compound; symmetry; system; theory; remark; result
MgSr2S3; P-3m1, No. 164; neutral point defect Li_i, 24-atom host supercell; r2SCAN; -; maximum host-atom displacement 0.246 angstrom
CrRu3; Pmmn; -; HSE06; -; DOS within ~0.2 eV of EF 0.757 states/eV per atom
ErY5O9; P31m, No. 157; middle one of the dopant pairs; PBEsol+SOC; doubtful; "total spin moment ms of the cell 5.726 μB; maximum spin magnetic moment on a single atom 2.739 μB; largest absolute orbital contribution to an atom's magnetic moment 4.400 μB; pair association energy (negative favors association) -0.083 eV"
In3Ir2Ti3; P-62m, No. 189; (10-10) slab, 12.6 Å thick film; r2SCAN+SOC; -; work function 4.2 eV
CoAsS; Pmn21, No. 31; point defect Se_S, site fraction 1/8; HSE06; -; substitution energy E_sub 0.4 eV
Co3IrNb2; P63/mmc, No. 194; (10-10) slab, 4.1 Å thick film; PBEsol; -; DOS within ~0.2 eV of EF 1.541 states/eV per atom
PtIr3; R-3m, No. 166; (11-20) slab, 4.1 Å thick film; LDA; doubtful: it includes the strain energy of another functional's geometry; surface energy per unit area 3.8 J m⁻²
LaIrGe; P213; -; PBEsol; without LO-TO splitting; ω_max(Γ) 270 cm^-1